Calculated properties

gaseous PtCp(OH), name: (cyclopentadienyl)(hydroxo)platinum
functional: CCSD(T)//ωB97X-D3(BJ)
remark: not checked against measurements
vertical IP: 8.25 eV
first adiabatic ionization energy: 7.49 eV
VEA: 0.85 eV
adiabatic electron affinity (anion optimises to a rearranged structure): 1.54 eV
VDE of the anion after isomerisation: 2.36 eV